crystal  space group  system  method  remark  result
LaZr2Ir2  I4/mmm  neutral Ir self-interstitial, 25-atom host supercell  r²SCAN+SOC  -  density of states within about 0.4 eV of the Fermi level 0.658 states/eV per atom
CoPtPdCu  P4mm  Ga replacing Cu, site fraction 1/8  PBEsol  -  substitution energy -1.38 eV
MoAl5  P6322  Sn substituting for Al (site 2 of 3), 1 in 30  HSE06  -  density of states within about 0.4 eV of the Fermi level 0.161 states/eV per atom
(100)-oriented TiRh2 surface  Cmmm  7.6 Å thick layer  PBEsol  -  surface energy 2.73 J/m²
In7GaP4As4  Pmm2  -  HSE06  -  calculated widest gap near the Fermi level 0.911 eV; calculated gap between filled and empty levels 0.911 eV
(10-10)-oriented NbAu2 surface  P6/mmm  8.0 Å thick layer  LDA  doubtful: it includes the strain energy of another functional's geometry  surface energy 2.38 J/m²
(010)-oriented YAlN2 surface  Pna2_1  14.0 Å thick layer  r2SCAN  -  ionization energy 4.02 eV
Ca2CdO3  -  (001) surface slab, ~10 Å slab cut parallel to {110} of the cubic parent structure, with Sr occupying the outermost Ca sites  HSE06  -  electron affinity 1.11 eV
Y3Cu3Sb4  I-43d  Bi replacing Sb, site fraction 1/16  LDA  doubtful: it includes the strain energy of another functional's geometry  substitution energy 0.52 eV
H4NI  P4/nmm  -  HSE06+D3  -  volume 13.8 Å³ per atom
Ir3Ni  P4/mmm  -  PBEsol  -  formation energy 0.02 eV per atom
cinnabar-type cadmium telluride  -  vanadium replacing Cd, site fraction 1/12  r²SCAN+D3(BJ)  -  net spin moment of the cell 3 μB; largest spin moment on one atom 2.743 μB
Mg2Ni3Si  R-3m  -  OFR2  -  density of states within about 0.4 eV of the Fermi level 0.444 states/eV per atom
Pd4Se2Te5S  P1  -  r²SCAN+rVV10  doubtful: it includes the strain energy of another functional's geometry  formation energy -0.27 eV per atom
ReWCr10  P-1  -  optB88-vdW  doubtful: it includes the strain energy of another functional's geometry  formation energy 0.05 eV per atom
(11-20)-oriented Mg2CdZnSe4 surface  P3m1  4.2 Å thick layer  HSE06  -  electron affinity 3.12 eV
W2MoAl3N6  P3m1  neutral N vacancy (site 2 of 6), 48-atom host supercell, chemical potentials taken from the elemental phases  PBEsol  -  formation energy 2.30 eV
W3MoS2Se6  P-6m2  As substituting for S, 1 in 6  HSE06+D3(BJ)  doubtful  net spin moment of the cell 0.500 μB; largest spin moment on one atom 0.095 μB
MnFe3Co3Pt  P4mm  neutral Co vacancy (next to 6 Co, 2 Fe, 2 Mn and 2 Pt), 32-atom cell, from the pure elements  PBEsol  not the ground state  formation energy 1.84 eV
LuY2Fe6Co3  R-3m  -  SevenNet-0 (machine-learned potential)  -  shear modulus (Hill average) 34.54 GPa; Young's modulus (Hill average) 92.54 GPa; elastic constant C11 132.7 GPa; elastic constant C12 69.40 GPa; elastic constant C13 73.67 GPa; elastic constant C33 173.6 GPa
Ca5PdAg4  P4/mmm  (110) surface, 10.2 Å film  MVS  -  calculated band gap 0.00 eV
Ba3PbCa4Te8  I4/mmm  -  B3PW91  doubtful: it includes the strain energy of another functional's geometry  energy of mixing from BaCaTe2 and PbCaTe2 in the P4/mmm structure 4.573 meV/atom
TaCo2Al  Fm-3m  Mn replacing Al, site fraction 1/8  HSE06  -  density of states within about 0.4 eV of the Fermi level 0.227 states/eV per atom; spin polarisation near the Fermi level 49.96 %; net spin moment of the cell 20.01 μB; largest spin moment on one atom 3.875 μB
Tl5Br4I  I4/mmm  -  PBEsol  -  volume 36.3 Å³ per atom